Simulation summary

- Fe2PtNi5 (Pmmm): MS2 (remark: doubtful: it includes the strain energy of another functional's geometry) formation energy -0.12 eV/atom